Simulation summary

anatase O2Ti, tin substituting for titanium, net spin 1 μB at charge +1 and 0 μB at charge 0 / HISS (remark: the host itself traps this carrier about as well; this method missed its lab check) / trap level Et − Ev (+1/0): 1.15 eV / trap depth Ec − Et (+1/0): 3.32 eV
wurtzite AlN (space group P63mc), rhenium substituting for aluminum, net spin 0 μB at charge +4 and 1 μB at charge +3 / HSE06 (remark: an unsure charge correction) / trap level Et − Ev (+4/+3): 0.10 eV / trap depth Ec − Et (+4/+3): 5.49 eV
baddeleyite-type HfO2, interstitial iron atom, net spin 2 μB at charge 0 and 1 μB at charge -1 / DD-r2SCAN / trap level Et − Ev (0/-1): 5.78 eV / trap depth Ec − Et (0/-1): 0.80 eV
interstitial Tl in amorphous Al2O3, mean over cells' lowest sites / HSE06 on r2SCAN geometries (remark: not checked against measurements; a learned potential made the glass; charge or spin leaves the guest in some cells; an electronic state is unsure) / trap level Et − Ev (+1/0): 4.89 eV
α-Al2O3 (space group R-3c), fluorine–zinc complex (F(O)–Zn(Al)), in its lowest form at each charge / DD-r2SCAN (remark: not checked against measurements) / trap level Et − Ev (+1/0): 1.52 eV / dε(+1/0)/dP, referenced to the VBM: -9 meV/GPa / pressure dependence of the (+1/0) level depth below EC, d(EC − ET)/dP: 59 meV/GPa
monoclinic indium gallium zinc oxide InGaZnO4 (space group P2/m), zinc–vacancy complex (Zn(Ga)–V(Ga)), with its cations ordered, net spin 4 μB at charge +2 and 3 μB at charge +1 / DD-r2SCAN (remark: the same atoms are lower as another defect) / trap level Et − Ev (+2/+1): 0.78 eV / trap depth Ec − Et (+2/+1): 3.30 eV
tetragonal O4SiZr (space group I41/amd), interstitial nitrogen atom / DD-RSH-CAM (remark: a lower state may be missing; an unsure finite-size correction; the carriers may be the host's own; a charge may not be stable; this method missed its lab check) / trap level Et − Ev (+5/+3): 1.60 eV / trap depth Ec − Et (+5/+3): 6.40 eV
zinc-blende CdTe, iridium substituting for cadmium / DD-RSH-CAM (remark: spin-orbit coupling matters here, and is left out; less sure for a partly filled d or f shell) / trap level Et − Ev (0/-1): 1.68 eV / trap depth Ec − Et (0/-1): 0.28 eV